Computed values

ordered HgTe0.75S0.25 (P-43m, cubic)
functional: SOGGA11
transverse sound velocity vt of the polycrystalline aggregate: 1.380 km/s
Debye temperature from elastic wave velocities: 138.7 K

Ba2CaEuMg2 (I4/mmm, tetragonal)
functional: MACE-MPA-0 (machine-learned potential)
remark: not the ground state
transverse sound velocity vt of the polycrystalline aggregate: 1.728 km/s
Debye temperature from elastic wave velocities: 164.4 K

ordered ZrSe0.5S0.5 (Imma, orthorhombic)
functional: PET-OMAD-S (machine-learned potential)
transverse sound velocity vt of the polycrystalline aggregate: 2.633 km/s
Debye temperature from elastic wave velocities: 331.3 K

As4CaH4Mg3 (P2, monoclinic)
functional: r2SCAN
remark: doubtful: it relaxed to a cell whose proportions differ from the given one's by over 8%
transverse sound velocity vt of the polycrystalline aggregate: 2.124 km/s
Debye temperature from elastic wave velocities: 262.2 K

As4Sb2Y3Zr3 (P-1, triclinic)
functional: PET-MAD-S 1.6 (machine-learned potential)
transverse sound velocity vt of the polycrystalline aggregate: 2.943 km/s
Debye temperature from elastic wave velocities: 338.1 K

ordered W0.5Mo0.5Ru (Pmmm, orthorhombic)
functional: r2SCAN
transverse sound velocity vt of the polycrystalline aggregate: 3.088 km/s
Debye temperature from elastic wave velocities: 420.0 K

F4LaLu3Te4 (Imm2, orthorhombic)
functional: PBEsol
transverse sound velocity vt of the polycrystalline aggregate: 2.288 km/s
Debye temperature from elastic wave velocities: 276.8 K

LuO7ScTi2 (C2, monoclinic)
functional: SevenNet-0+D3(BJ) (machine-learned potential)
transverse sound velocity vt of the polycrystalline aggregate: 2.951 km/s
Debye temperature from elastic wave velocities: 414.0 K